lithium hexafluorostannate (Li₂SnF₆) (space group No. 162), +1% [11-20] uniaxial strain by DFT-PBE → average transverse strain -0.237 %
InGaNAs (space group P3m1), +1.2% uniaxial strain along [11-20] by DFT-PBEsol → average transverse strain -0.374 %